Computed values

Nb₃N₄ (Pm-3m) by r2SCAN, for the best-conducting or the mean polarisation -> energy of the lowest plasmon for the best-conducting or the mean polarisation 1.69 eV
Sm2VO4(PO4) (C2/m) by r2SCAN meta-GGA -> volume 13 Å³ per atom
Na₂HgSn (Cmcm) by r2SCAN+rVV10 -> formation energy -0.2 eV per atom
Pb₂HgO₂Cl₂ (C2/m) by rev-vdW-DF2 -> volume 22 Å³ per atom
half-Heusler TiRuSb by r2SCAN meta-GGA -> largest atomic moment 0.54 μB, magnetisation 0.17 T, size of the spin polarisation at Fermi level 47 %, lead of parallel spins over the best other order 16 meV per magnetic atom
Y₆PtI₁₀ (P-1) by an independent-particle absorption spectrum (r2SCAN+rVV10, shifted to HSE06's gap) -> birefringence at 589 nm 0.221, refractive index at 589 nm 2.20, calculated height of the onset of absorption above the band gap 0.14 eV
Y₂Cu₂In (P4/mbm) by r2SCAN meta-GGA -> share of sunlight that a flat surface absorbs 41 %, plasmonic quality −ε1/ε2 at 300 nm 0.48, reflectance at 300 nm 51 %, transmittance of daylight through a film 10 nm thick 34 %
CsLuO₂ (P6₃/mmc), temperature: 300 by Boltzmann equation in r2SCAN -> mean lattice thermal conductivity in r2SCAN at 300 K 8 W/(m K)